Computed values

Compound, Case, Theory, Remark, Result
β-Si3N4(0001) with 6.0 OH/nm² and 6.0 NH/nm², "reaction Ru(tmm)(CO)3 → Ru(tmm)(CO)2* + CO (Ru(tmm)(CO)3 = tricarbonyl(trimethylenemethane)ruthenium) at a full inhibitor layer of bis(dimethylamino)dimethylsilane (bound by SiMe2(NMe2)2 + H* → SiC4H12N* + C2H7N; 2.0 per nm²), surface cell area 1.50 nm²", rev-vdW-DF2//r²SCAN+rVV10, "not checked against measurements; from a constrained structure, not a true saddle; the slab has a lower form", "transition-state energy relative to the separated reactants 3.50 eV; surface reaction barrier starting from the adsorbed state 3.85 eV; inhibitor-induced shift in transition-state energy (inhibited minus uninhibited surface, each at its best site) 2.27 eV"
"dried amorphous SiO2, with strained, exposed Si and 1.4 free OH per nm²", "reaction SnCl4 → SnCl3* + Cl*, 1.45 nm² cell", ωB97M-V//r²SCAN+rVV10 with a CCSD(T) cluster correction, r2SCAN+rVV10 missed its lab check on barriers; an unconfirmed saddle; one patch of a glass that a learned potential made; the slab has a lower form, transition-state energy relative to the separated reactants -0.14 eV